Calculated properties

crystal & case & functional & remark & log10 of the reactive sticking coefficient at 300 °C, neglecting site blocking by the layer \\
\hline
CH3CH(CH3)OH(ads) → CH3CH(CH2)OH(ads) + H(ads) on MeCp-covered Ru(0001) (1.9 MeCp/nm²) & periodic surface cell of 1.59 square nanometres & harmonic transition-state theory on r²SCAN+rVV10//rev-vdW-DF2 & the same calculation in rev-vdW-DF2 missed its lab check on clean surfaces' barriers; any barrier to entering the layer is left out; may be too fast, as any rise to the separated fragments isn't counted & -1.8 \\